Simulation summary

With the bands' velocities (r2SCAN, with PBEsol's spin-orbit correction), we obtain for TaMoCN (No. 25) (spin-orbit: if heavy) a plasma energy in r2SCAN, with any correction for spin-orbit coupling of 1.95 eV.
With the bands' velocities (r2SCAN, with PBEsol's spin-orbit correction), we obtain for KBaCu<sub>2</sub>Sb<sub>2</sub> (No. 164) (spin-orbit: if heavy) a plasma energy in r2SCAN, with any correction for spin-orbit coupling of 3.23 eV.
Calculations on Th2BiTe (P4/mmm) (spin-orbit: if heavy) with the bands' velocities (r2SCAN, with PBEsol's spin-orbit correction) yield a plasma energy in r2SCAN, with any correction for spin-orbit coupling of 3.66 eV.
With the bands' velocities (r2SCAN, with PBEsol's spin-orbit correction), we obtain for Hf2AlSi2 (Immm) a plasma energy in r2SCAN, with any correction for spin-orbit coupling of 4.21 eV.
Calculations on ZrGeSb (No. 129) (spin-orbit: if heavy) with the bands' velocities (r2SCAN, with PBEsol's spin-orbit correction) yield a plasma energy in r2SCAN, with any correction for spin-orbit coupling of 4.33 eV.
With the bands' velocities (r2SCAN, with PBEsol's spin-orbit correction), we obtain for ordered Hf<sub>0.5</sub>Zr<sub>0.5</sub>Al<sub>3</sub> (No. 139) (spin-orbit: if heavy) a plasma energy in r2SCAN, with any correction for spin-orbit coupling of 3.76 eV.
With the bands' velocities (r2SCAN, with PBEsol's spin-orbit correction), we obtain for CsHf<sub>3</sub>SnBi<sub>4</sub> (No. 191) (spin-orbit: if heavy) a plasma energy in r2SCAN, with any correction for spin-orbit coupling of 2.89 eV.
With the bands' velocities (r2SCAN, with PBEsol's spin-orbit correction), we obtain for Hf5CuSb3 (P63/mcm) (spin-orbit: if heavy) a plasma energy in r2SCAN, with any correction for spin-orbit coupling of 2.83 eV.
With the bands' velocities (r2SCAN, with PBEsol's spin-orbit correction), we obtain for Hf2ZrB2C2 (R-3m) (spin-orbit: if heavy) a plasma energy in r2SCAN, with any correction for spin-orbit coupling of 4.03 eV.
Calculations on ScTaCN (No. 129) (spin-orbit: if heavy) with the bands' velocities (r2SCAN, with PBEsol's spin-orbit correction) yield a plasma energy in r2SCAN, with any correction for spin-orbit coupling of 4.83 eV.
With the bands' velocities (r2SCAN, with PBEsol's spin-orbit correction), we obtain for CsIn<sub>2</sub>SbAs (No. 59) (spin-orbit: if heavy) a plasma energy in r2SCAN, with any correction for spin-orbit coupling of 3.51 eV.
Calculations on MgTa<sub>3</sub>B<sub>8</sub> (No. 191) (spin-orbit: if heavy) with the bands' velocities (r2SCAN, with PBEsol's spin-orbit correction) yield a plasma energy in r2SCAN, with any correction for spin-orbit coupling of 4.88 eV.
With the bands' velocities (r2SCAN, with PBEsol's spin-orbit correction), we obtain for ScHfZrN3 (I4mm) (spin-orbit: if heavy) a plasma energy in r2SCAN, with any correction for spin-orbit coupling of 6.87 eV.
With the bands' velocities (r2SCAN, with PBEsol's spin-orbit correction), we obtain for AcInBiSb (No. 11) (spin-orbit: if heavy) a plasma energy in r2SCAN, with any correction for spin-orbit coupling of 3.15 eV.
Calculations on Al<sub>2</sub>SbTe (No. 123) (spin-orbit: if heavy) with the bands' velocities (r2SCAN, with PBEsol's spin-orbit correction) yield a plasma energy in r2SCAN, with any correction for spin-orbit coupling of 6.04 eV.
Calculations on Mg<sub>2</sub>HfN<sub>2</sub> (No. 164) (spin-orbit: if heavy) with the bands' velocities (r2SCAN, with PBEsol's spin-orbit correction) yield a plasma energy in r2SCAN, with any correction for spin-orbit coupling of 3.96 eV.